First-principles data

1. the Σ3 (11-1)/(-1-15)[1-10] asymmetric tilt grain boundary in fcc Cu, pulled along its normal at 0 K with the lateral lattice held, 39-site bicrystal 2.5 Å across at its narrowest with boundaries 14 Å apart, 450 eV cutoff, strain counted from the clean bicrystal's length: r²SCAN most-stretched Cu–Cu bond length at peak stress 4.15 Å, largest empty-sphere radius at the maximum stress, measured to nuclear centres 2.2 Å, maximum relative lateral slip of neighbor atoms at the stress maximum 0.6 Å